First-principles data

compound & space group & system & functional & remark & result \\
\hline
Li1 Ni1 Sc1 Si1 & F$\bar{4}$3m, no. 216 & - & DFT-PBEsol & - & minimum optical phonon frequency ω$_{min}$ at the Γ point (imaginary modes negative) 218.0 cm⁻¹ \\
Nb1 Ru3 Si2 V1 & R3m, no. 160 & - & PET-OMAD-S (machine-learned potential) & - & minimum optical phonon frequency ω$_{min}$ at the Γ point (imaginary modes negative) 137.3 cm⁻¹ \\
C$_8$H$_6$N$_2$S$_6$ & P2$_1$/c, no. 14 & external pressure of 1 GPa & r2SCAN+D3(BJ) & - & minimum optical phonon frequency ω$_{min}$ at the Γ point (imaginary modes negative) 31.12 cm⁻¹ \\
Ru4 Ta1 W4 & I4/mmm, no. 139 & - & DFT-PBEsol & - & minimum optical phonon frequency ω$_{min}$ at the Γ point (imaginary modes negative) -81.39 cm⁻¹ \\
C1 In2 Zr1 & P6$_3$/mmc, no. 194 & - & PET-OMAD-S (machine-learned potential) & doubtful: it relaxed to a cell whose proportions differ from the given one's by over 8% & minimum optical phonon frequency ω$_{min}$ at the Γ point (imaginary modes negative) 53.43 cm⁻¹ \\
Cd2 Mg1 Te6 Zn3 & P3m1, no. 156 & - & SevenNet-l3i5 (machine-learned potential) & - & minimum optical phonon frequency ω$_{min}$ at the Γ point (imaginary modes negative) 19.87 cm⁻¹ \\
As1 Se5 Zr4 & C2/m, no. 12 & - & MACE-MPA-0 (machine-learned potential) & - & minimum optical phonon frequency ω$_{min}$ at the Γ point (imaginary modes negative) 58.84 cm⁻¹ \\
ordered Hg$_{0.5}$Zn$_{0.5}$S$_{0.75}$Se$_{0.25}$ & R3m, no. 160 & - & PET-MAD-S 1.6+D3(BJ) (machine-learned potential) & - & minimum optical phonon frequency ω$_{min}$ at the Γ point (imaginary modes negative) 20.94 cm⁻¹ \\
Au1 I4 Li3 & Amm2, no. 38 & - & DFT-PBEsol & - & minimum optical phonon frequency ω$_{min}$ at the Γ point (imaginary modes negative) 14.41 cm⁻¹; relative permittivity ε$_r$ (electronic contribution, averaged over directions) 4.328; directionally averaged long-wavelength refractive index 2.080 \\
ordered Sn$_{0.5}$Ge$_{0.5}$ & P6$_3$mc, no. 186 & - & GFN1-xTB (tight binding) & - & minimum optical phonon frequency ω$_{min}$ at the Γ point (imaginary modes negative) 27.45 cm⁻¹ \\
Ga2 Mg1 Mn1 Ru4 & P4/mmm, no. 123 & - & DFT-PBEsol & - & minimum optical phonon frequency ω$_{min}$ at the Γ point (imaginary modes negative) 71.81 cm⁻¹ \\
Ge1 Pt1 Ta1 & P2$_1$/m, no. 11 & - & DFT-PBEsol & - & minimum optical phonon frequency ω$_{min}$ at the Γ point (imaginary modes negative) 66.05 cm⁻¹ \\
Lu2FeGaC & P4/mmm & - & PET-OMat-S (machine-learned potential) & - & minimum optical phonon frequency ω$_{min}$ at the Γ point (imaginary modes negative) 58.74 cm⁻¹ \\
pseudobrookite-type Sc$_2$TiO$_5$ & - & - & MACE-MPA-0 (machine-learned potential) & - & minimum optical phonon frequency ω$_{min}$ at the Γ point (imaginary modes negative) 86.32 cm⁻¹ \\
Ag6 Ni1 & I4/mmm, no. 139 & - & MACE-MPA-0 (machine-learned potential) & - & minimum optical phonon frequency ω$_{min}$ at the Γ point (imaginary modes negative) 47.10 cm⁻¹ \\
Ag3 Nb1 S2 Se2 & Cmm2, no. 35 & - & DFT-PBEsol & - & minimum optical phonon frequency ω$_{min}$ at the Γ point (imaginary modes negative) 46.04 cm⁻¹ \\